compound, symmetry, system, theory, remark, result
Br6CdV2, -, "hafnium substitutional on vanadium (Hf_V) in a sheet, 1 in every 10 substituted", r2SCAN meta-GGA, doubtful, ionization energy 4.04 eV
Pb4Th5, P6_3/mcm, "arsenic substitutional on lead (As_Pb) (9-fold site), 1 in every 16 substituted", r2SCAN meta-GGA, -, lattice constant a 9.783 Å; lattice constant c 6.629 Å; mean distance from the doped site to its 9 nearest neighbours 3.344 Å; change in volume per atom -1.218 %
TaCu, P4/nmm, "(001) surface, 15.1 Å film", DFT (PBEsol), -, surface energy 3.35 J/m2
CaLa4Mg5(101) slab, P4/mmm, 15.4-Å-thick slab, HSE06 hybrid DFT, -, work function 2.91 eV
Pt3S2Se8Ta2, C2/m, "nanosheet, 2 ML", rVV10, -, density of states within about 0.2 eV of the Fermi level 0.291 states/eV per atom
Ag6AuZn2(001) slab, C2/m, 9.5-Å-thick slab, DFT-LDA, -, calculated band gap 0.00 eV
NNi2Si2Sr(100) slab, I4/mmm, 7.6-Å-thick slab, HSE06 hybrid DFT, -, density of states within about 0.2 eV of the Fermi level 0.270 states/eV per atom
BaTeS3, Pnma, "(001) surface, 5.5 Å film", HSE06 hybrid DFT, -, ionization energy 5.32 eV